AuBr4Cu in #82; r2SCAN+rVV10; field gradient Vzz at Br 50.47 10²¹ V/m²; asymmetry η of the gradient at Br 0.62; quadrupole resonance frequency of ⁷⁹Br 199.9 MHz; quadrupole coupling of ⁷⁹Br 376.7 MHz
CuGaBr4 in P-42c; r2SCAN+rVV10; field gradient Vzz at Br 35.22 10²¹ V/m²; asymmetry η of the gradient at Br 0.64; quadrupole resonance frequency of ⁷⁹Br 140.1 MHz; quadrupole coupling of ⁷⁹Br 262.9 MHz
AuBr3 (gold(III) bromide) in #14; r2SCAN+rVV10; field gradient Vzz at Br 69.79 10²¹ V/m²; asymmetry η of the gradient at Br 0.07; quadrupole resonance frequency of ⁷⁹Br 260.7 MHz; quadrupole coupling of ⁷⁹Br 520.9 MHz
vacancy-ordered double perovskite Rb2PdBr6 in Fm-3m; r2SCAN+rVV10; field gradient Vzz at Br 55.15 10²¹ V/m²; asymmetry η of the gradient at Br 0.00; quadrupole resonance frequency of ⁷⁹Br 205.82 MHz; quadrupole coupling of ⁷⁹Br 411.63 MHz